Calculated properties

When a Si dangling bond (backed by three C) near the interface of nitrided SiO2 on the polar faces of 4H-SiC (0.7 Å into the 4H-SiC from interface 1, the Si face, (0001), of 4H-SiC against nitrided SiO2, total charge -1, reaction: Si-H + H in a bond of the channel → bare Si + H2) is calculated with HSE06 + transition-state theory with a kT/h prefactor (remark: one path at one site in one model; the bonds that change differ from those named; only one step of a longer route, starting from an intermediate; this method missed its lab check), the log10 kf (kf in s⁻¹, ZPE-corrected) at 125 °C is -5.3, the log10 kf (kf in s⁻¹, ZPE-corrected) at 400 °C is 2.4, the log10(k_rev/s⁻¹) with zero-point energy correction at 125 °C is 3.6 and the log10(k_rev/s⁻¹) with zero-point energy correction at 400 °C is 7.6.
We ran HSE06 + transition-state theory with a kT/h prefactor on a near-interface Ga dangling bond with three N back-bonds at Si₃N₄ on both polar faces of Al₀.₂₅Ga₀.₇₅N (0.6 Å into the Al0.25Ga0.75N from interface 1, the metal face, (0001), of Al0.25Ga0.75N against Si3N4, total charge 0, reaction: Ga-H → bare Ga + H on a nearby anion) (remark: one path at one site in one model; a route with other bond changes is lower; not checked against measurements) and found that its log10 kf (kf in s⁻¹, ZPE-corrected) at 125 °C is -20.0 and its log10 kf (kf in s⁻¹, ZPE-corrected) at 400 °C is -6.3.